scalar-relativistic r2SCAN predicts that an isolated pair of neutral Ta and Au atoms (lowest electronic state found, the interaction energy over the bare nuclei's repulsion) (remark: not checked against measurements; lacks spin-orbit coupling, which matters here) has a φ(r = 1.8 Å) of 0.000108, a φ(r = 2 Å) of -5.56e-06 and a φ(r = 2.2 Å) of -6.16e-05. scalar-relativistic r2SCAN gives the nitrogen–magnesium neutral-atom pair in isolation (lowest state found, φ defined by V(r) = (Z_1Z_2e²/4πε_0r)φ(r)) (remark: not checked against measurements) a φ(r = 0.7 Å) of 0.0473, a φ(r = 0.8 Å) of 0.0347, a φ(r = 0.9 Å) of 0.0262, a φ(r = 1 Å) of 0.0199, a φ(r = 1.1 Å) of 0.0148 and a φ(r = 1.2 Å) of 0.0105. scalar-relativistic r2SCAN predicts that the oxygen–nickel neutral-atom pair in isolation (lowest state found, φ defined by V(r) = (Z_1Z_2e²/4πε_0r)φ(r)) (remark: not checked against measurements) has a φ(r = 0.4 Å) of 0.109, a φ(r = 0.45 Å) of 0.0851, a φ(r = 0.5 Å) of 0.0662, a φ(r = 0.6 Å) of 0.0410, a φ(r = 0.7 Å) of 0.0264 and a φ(r = 0.8 Å) of 0.0172. scalar-relativistic r2SCAN predicts that the scandium–titanium neutral-atom pair in isolation (lowest state found, φ defined by V(r) = (Z_1Z_2e²/4πε_0r)φ(r)) (remark: not checked against measurements) has a φ(r = 0.5 Å) of 0.0692, a φ(r = 0.6 Å) of 0.0484 and a φ(r = 0.7 Å) of 0.0321. scalar-relativistic r2SCAN gives the xenon–gold neutral-atom pair in isolation (lowest state found, φ defined by V(r) = (Z_1Z_2e²/4πε_0r)φ(r)) (remark: not checked against measurements) a φ(r = 2.6 Å) of 8.02e-07 and a φ(r = 2.8 Å) of -5.13e-06. scalar-relativistic r2SCAN gives the iron–cadmium neutral-atom pair in isolation (lowest state found, φ defined by V(r) = (Z_1Z_2e²/4πε_0r)φ(r)) (remark: not checked against measurements) a φ(r = 0.7 Å) of 0.0228, a φ(r = 0.8 Å) of 0.0155, a φ(r = 0.9 Å) of 0.0110, a φ(r = 1 Å) of 0.00791, a φ(r = 1.1 Å) of 0.00569 and a φ(r = 1.2 Å) of 0.00411. scalar-relativistic r2SCAN predicts that the iridium–bismuth neutral-atom pair in isolation (lowest state found, φ defined by V(r) = (Z_1Z_2e²/4πε_0r)φ(r)) (remark: not checked against measurements) has a φ(r = 0.45 Å) of 0.0405, a φ(r = 0.5 Å) of 0.0313, a φ(r = 0.6 Å) of 0.0198, a φ(r = 0.7 Å) of 0.0130, a φ(r = 0.8 Å) of 0.00877 and a φ(r = 0.9 Å) of 0.00602. scalar-relativistic r2SCAN gives the molybdenum–barium neutral-atom pair in isolation (lowest state found, φ defined by V(r) = (Z_1Z_2e²/4πε_0r)φ(r)) (remark: not checked against measurements) a φ(r = 0.8 Å) of 0.0153, a φ(r = 0.9 Å) of 0.0110, a φ(r = 1 Å) of 0.00795, a φ(r = 1.1 Å) of 0.00571, a φ(r = 1.2 Å) of 0.00412 and a φ(r = 1.3 Å) of 0.00293. scalar-relativistic r2SCAN predicts that the silicon–arsenic neutral-atom pair in isolation (lowest state found, φ defined by V(r) = (Z_1Z_2e²/4πε_0r)φ(r)) (remark: not checked against measurements) has a φ(r = 0.5 Å) of 0.0698, a φ(r = 0.6 Å) of 0.0479, a φ(r = 0.7 Å) of 0.0319, a φ(r = 0.8 Å) of 0.0218, a φ(r = 0.9 Å) of 0.0154 and a φ(r = 1 Å) of 0.0112. scalar-relativistic r2SCAN gives the manganese–copper neutral-atom pair in isolation (lowest state found, φ defined by V(r) = (Z_1Z_2e²/4πε_0r)φ(r)) (remark: not checked against measurements) a φ(r = 2 Å) of -0.000243 and a φ(r = 2.2 Å) of -0.000367. scalar-relativistic r2SCAN gives an isolated pair of neutral F and Al atoms (lowest electronic state found, the interaction energy over the bare nuclei's repulsion) (remark: not checked against measurements) a φ(r = 0.8 Å) of 0.0363, a φ(r = 0.9 Å) of 0.0222, a φ(r = 1 Å) of 0.0121, a φ(r = 1.1 Å) of 0.00515, a φ(r = 1.2 Å) of 0.000525 and a φ(r = 1.3 Å) of -0.00252. scalar-relativistic r2SCAN gives the indium–cesium neutral-atom pair in isolation (lowest state found, φ defined by V(r) = (Z_1Z_2e²/4πε_0r)φ(r)) (remark: not checked against measurements) a φ(r = 0.8 Å) of 0.0157, a φ(r = 0.9 Å) of 0.0112, a φ(r = 1 Å) of 0.00795, a φ(r = 1.1 Å) of 0.00568, a φ(r = 1.2 Å) of 0.00413 and a φ(r = 1.3 Å) of 0.00306. scalar-relativistic r2SCAN gives the gallium–zirconium neutral-atom pair in isolation (lowest state found, φ defined by V(r) = (Z_1Z_2e²/4πε_0r)φ(r)) (remark: not checked against measurements; r2SCAN's free Zr atom has a configuration that isn't the lowest in CCSD(T)) a φ(r = 1 Å) of 0.00783, a φ(r = 1.1 Å) of 0.00562, a φ(r = 1.2 Å) of 0.00401, a φ(r = 1.3 Å) of 0.00285, a φ(r = 1.4 Å) of 0.00202 and a φ(r = 1.5 Å) of 0.00142. scalar-relativistic r2SCAN gives the argon–krypton neutral-atom pair in isolation (lowest state found, φ defined by V(r) = (Z_1Z_2e²/4πε_0r)φ(r)) (remark: this method missed its lab check on noble gases' repulsion below 80 eV) a φ(r = 1.1 Å) of 0.0110, a φ(r = 1.2 Å) of 0.00845, a φ(r = 1.3 Å) of 0.00664, a φ(r = 1.4 Å) of 0.00536, a φ(r = 1.5 Å) of 0.00437 and a φ(r = 1.6 Å) of 0.00350. scalar-relativistic r2SCAN gives an isolated pair of neutral Zr atoms (lowest electronic state found, the interaction energy over the bare nuclei's repulsion) (remark: not checked against measurements; r2SCAN's free Zr atom has a configuration that isn't the lowest in CCSD(T)) a φ(r = 1.6 Å) of 0.000627, a φ(r = 1.8 Å) of 7.06e-05, a φ(r = 2 Å) of -0.000167 and a φ(r = 2.2 Å) of -0.000252. scalar-relativistic r2SCAN predicts that the nitrogen–scandium neutral-atom pair in isolation (lowest state found, φ defined by V(r) = (Z_1Z_2e²/4πε_0r)φ(r)) (remark: not checked against measurements) has a φ(r = 0.1 Å) of 0.509, a φ(r = 0.125 Å) of 0.446, a φ(r = 0.15 Å) of 0.395, a φ(r = 0.2 Å) of 0.309, a φ(r = 0.25 Å) of 0.242 and a φ(r = 0.3 Å) of 0.192. scalar-relativistic r2SCAN gives the ruthenium–tungsten neutral-atom pair in isolation (lowest state found, φ defined by V(r) = (Z_1Z_2e²/4πε_0r)φ(r)) (remark: not checked against measurements; lacks spin-orbit coupling, which matters here) a φ(r = 1.8 Å) of -8.72e-05 and a φ(r = 2 Å) of -0.000155. scalar-relativistic r2SCAN predicts that the magnesium–barium neutral-atom pair in isolation (lowest state found, φ defined by V(r) = (Z_1Z_2e²/4πε_0r)φ(r)) (remark: not checked against measurements) has a φ(r = 3 Å) of 6.23e-05, a φ(r = 3.25 Å) of -5.21e-06 and a φ(r = 3.5 Å) of -2.89e-05. scalar-relativistic r2SCAN predicts that the strontium–barium neutral-atom pair in isolation (lowest state found, φ defined by V(r) = (Z_1Z_2e²/4πε_0r)φ(r)) (remark: not checked against measurements) has a φ(r = 3.75 Å) of -1.64e-05. scalar-relativistic r2SCAN gives an isolated pair of neutral O and V atoms (lowest electronic state found, the interaction energy over the bare nuclei's repulsion) (remark: not checked against measurements) a φ(r = 0.125 Å) of 0.434, a φ(r = 0.15 Å) of 0.380, a φ(r = 0.2 Å) of 0.292, a φ(r = 0.25 Å) of 0.226, a φ(r = 0.3 Å) of 0.180 and a φ(r = 0.35 Å) of 0.146. scalar-relativistic r2SCAN gives the lithium–ruthenium neutral-atom pair in isolation (lowest state found, φ defined by V(r) = (Z_1Z_2e²/4πε_0r)φ(r)) (remark: not checked against measurements) a φ(r = 0.35 Å) of 0.148, a φ(r = 0.4 Å) of 0.119, a φ(r = 0.45 Å) of 0.0962, a φ(r = 0.5 Å) of 0.0782, a φ(r = 0.6 Å) of 0.0531 and a φ(r = 0.7 Å) of 0.0370. scalar-relativistic r2SCAN gives an isolated pair of neutral Ga and Pt atoms (lowest electronic state found, the interaction energy over the bare nuclei's repulsion) (remark: not checked against measurements; lacks spin-orbit coupling, which matters here) a φ(r = 1.6 Å) of 0.000314, a φ(r = 1.8 Å) of -3.06e-05 and a φ(r = 2 Å) of -0.000185. scalar-relativistic r2SCAN predicts that the yttrium–rhenium neutral-atom pair in isolation (lowest state found, φ defined by V(r) = (Z_1Z_2e²/4πε_0r)φ(r)) (remark: not checked against measurements) has a φ(r = 0.35 Å) of 0.0820, a φ(r = 0.4 Å) of 0.0644, a φ(r = 0.45 Å) of 0.0509, a φ(r = 0.5 Å) of 0.0400, a φ(r = 0.6 Å) of 0.0253 and a φ(r = 0.7 Å) of 0.0168. scalar-relativistic r2SCAN gives an isolated pair of neutral Ne and Ca atoms (lowest electronic state found, the interaction energy over the bare nuclei's repulsion) (remark: not checked against measurements) a φ(r = 2.6 Å) of 0.000189, a φ(r = 2.8 Å) of 0.000150, a φ(r = 3 Å) of 0.000117, a φ(r = 3.25 Å) of 8.18e-05 and a φ(r = 3.5 Å) of 5.23e-05. scalar-relativistic r2SCAN gives the copper–krypton neutral-atom pair in isolation (lowest state found, φ defined by V(r) = (Z_1Z_2e²/4πε_0r)φ(r)) (remark: not checked against measurements) a φ(r = 2 Å) of 0.000133, a φ(r = 2.2 Å) of 5.03e-05, a φ(r = 2.4 Å) of 1.65e-05 and a φ(r = 2.6 Å) of 3.11e-06. scalar-relativistic r2SCAN predicts that an isolated pair of neutral Y and Pd atoms (lowest electronic state found, the interaction energy over the bare nuclei's repulsion) (remark: not checked against measurements) has a φ(r = 1.3 Å) of 0.00219, a φ(r = 1.4 Å) of 0.00141, a φ(r = 1.5 Å) of 0.000853, a φ(r = 1.6 Å) of 0.000466, a φ(r = 1.8 Å) of 1.2e-05 and a φ(r = 2 Å) of -0.000200. scalar-relativistic r2SCAN gives an isolated pair of neutral Zn and Br atoms (lowest electronic state found, the interaction energy over the bare nuclei's repulsion) (remark: not checked against measurements) a φ(r = 0.6 Å) of 0.0371, a φ(r = 0.7 Å) of 0.0251, a φ(r = 0.8 Å) of 0.0161, a φ(r = 0.9 Å) of 0.0106, a φ(r = 1 Å) of 0.00719 and a φ(r = 1.1 Å) of 0.00496. scalar-relativistic r2SCAN predicts that the beryllium–bromine neutral-atom pair in isolation (lowest state found, φ defined by V(r) = (Z_1Z_2e²/4πε_0r)φ(r)) (remark: not checked against measurements) has a φ(r = 0.35 Å) of 0.149, a φ(r = 0.4 Å) of 0.124, a φ(r = 0.45 Å) of 0.102, a φ(r = 0.5 Å) of 0.0834, a φ(r = 0.6 Å) of 0.0574 and a φ(r = 0.7 Å) of 0.0412. scalar-relativistic r2SCAN gives the fluorine–tin neutral-atom pair in isolation (lowest state found, φ defined by V(r) = (Z_1Z_2e²/4πε_0r)φ(r)) (remark: not checked against measurements) a φ(r = 1.1 Å) of 0.00734, a φ(r = 1.2 Å) of 0.00440, a φ(r = 1.3 Å) of 0.00234, a φ(r = 1.4 Å) of 0.000931, a φ(r = 1.5 Å) of -2.38e-05 and a φ(r = 1.6 Å) of -0.000657. scalar-relativistic r2SCAN predicts that the cobalt–rhodium neutral-atom pair in isolation (lowest state found, φ defined by V(r) = (Z_1Z_2e²/4πε_0r)φ(r)) (remark: not checked against measurements; r2SCAN's free Co atom has a configuration that isn't the lowest in CCSD(T)) has a φ(r = 0.9 Å) of 0.00938, a φ(r = 1 Å) of 0.00624, a φ(r = 1.1 Å) of 0.00412, a φ(r = 1.2 Å) of 0.00266, a φ(r = 1.3 Å) of 0.00167 and a φ(r = 1.4 Å) of 0.000992. scalar-relativistic r2SCAN predicts that an isolated pair of neutral W and Ir atoms (lowest electronic state found, the interaction energy over the bare nuclei's repulsion) (remark: not checked against measurements) has a φ(r = 1 Å) of 0.00348. scalar-relativistic r2SCAN predicts that the sodium–germanium neutral-atom pair in isolation (lowest state found, φ defined by V(r) = (Z_1Z_2e²/4πε_0r)φ(r)) (remark: not checked against measurements) has a φ(r = 1.6 Å) of 0.00175, a φ(r = 1.8 Å) of 0.000778, a φ(r = 2 Å) of 0.000110, a φ(r = 2.2 Å) of -0.000331 and a φ(r = 2.4 Å) of -0.000603.